{"formula": "CaLa2AlO", "sg": "No. 123", "xc": "SevenNet-0 (machine-learned potential)", "wavenumber of the lowest-lying optical phonon at the Brillouin zone centre (negative if imaginary) [1/cm]": -61.52}
{"formula": "LuSbO4", "sg": "No. 65", "xc": "PET-OMAD-S (machine-learned potential)", "wavenumber of the lowest-lying optical phonon at the Brillouin zone centre (negative if imaginary) [1/cm]": -49.88}
{"formula": "Ca2SnTe3", "sg": "No. 164", "xc": "PBEsol", "wavenumber of the lowest-lying optical phonon at the Brillouin zone centre (negative if imaginary) [1/cm]": 59.68, "direction-averaged lattice contribution to the thermal conductivity at room temperature [W/m·K]": 2.992, "κph(300 K) perpendicular to the c axis [W/m·K]": 2.998, "c-axis lattice thermal conductivity at room temperature [W/m·K]": 2.981, "average lattice thermal conductivity of the isotopically pure crystal at room temperature [W/m·K]": 3.057}
{"formula": "TaZn3", "sg": "No. 123", "xc": "PBEsol", "wavenumber of the lowest-lying optical phonon at the Brillouin zone centre (negative if imaginary) [1/cm]": 104.9, "e-ph resistivity at room temperature (I ∥ ab) [μΩ cm]": 9.135, "e-ph resistivity at room temperature (I ∥ c) [μΩ cm]": 25.80, "electron-phonon coupling constant λ": 0.268, "mean free path le of conduction electrons at room temperature [nm]": 14.87}
{"formula": "Fr2KH3", "sg": "No. 139", "xc": "PBEsol", "wavenumber of the lowest-lying optical phonon at the Brillouin zone centre (negative if imaginary) [1/cm]": 26.68, "one-third of the trace of the high-frequency dielectric tensor": 3.596, "direction-averaged n(0)": 1.896, "birefringence Δn (ne − no)": -0.031}
{"formula": "Ca2PdAu", "sg": "Fm-3m", "case": "-1% biaxial strain in the (110) plane", "xc": "PET-OMat-S (machine-learned potential)", "wavenumber of the lowest-lying optical phonon at the Brillouin zone centre (negative if imaginary) [1/cm]": 47.18}
{"formula": "InAl3P3Sb", "sg": "R3m", "xc": "PBEsol", "wavenumber of the lowest-lying optical phonon at the Brillouin zone centre (negative if imaginary) [1/cm]": 44.79}
{"formula": "CuNO3", "sg": "No. 167", "xc": "HSE06", "wavenumber of the lowest-lying optical phonon at the Brillouin zone centre (negative if imaginary) [1/cm]": 70.19}
{"formula": "K2Li4BiSb", "sg": "Pmm2", "case": "-0.75% uniaxial strain along [001]", "xc": "HSE06", "wavenumber of the lowest-lying optical phonon at the Brillouin zone centre (negative if imaginary) [1/cm]": 64.07}
{"formula": "Sr3Ca3Pt3Ag2Au", "sg": "No. 5", "xc": "PBEsol", "wavenumber of the lowest-lying optical phonon at the Brillouin zone centre (negative if imaginary) [1/cm]": 49.48}
{"formula": "Ga4B2As5Sb", "sg": "No. 156", "xc": "PBEsol", "wavenumber of the lowest-lying optical phonon at the Brillouin zone centre (negative if imaginary) [1/cm]": 39.99}
{"formula": "CsTlIn2Cl4", "sg": "No. 10", "xc": "AM05", "wavenumber of the lowest-lying optical phonon at the Brillouin zone centre (negative if imaginary) [1/cm]": -50.30}
{"formula": "RbPbIrH6", "sg": "F-43m", "xc": "HSE06", "wavenumber of the lowest-lying optical phonon at the Brillouin zone centre (negative if imaginary) [1/cm]": 27.42}
{"formula": "CsPS2", "sg": "No. 166", "xc": "PBEsol", "wavenumber of the lowest-lying optical phonon at the Brillouin zone centre (negative if imaginary) [1/cm]": -130.2}
{"formula": "SrNiSi", "sg": "P4/nmm", "xc": "MACE-MPA-0 (machine-learned potential)", "wavenumber of the lowest-lying optical phonon at the Brillouin zone centre (negative if imaginary) [1/cm]": 70.30}
{"formula": "MgCuP", "sg": "No. 129", "xc": "PBEsol", "wavenumber of the lowest-lying optical phonon at the Brillouin zone centre (negative if imaginary) [1/cm]": 123.2}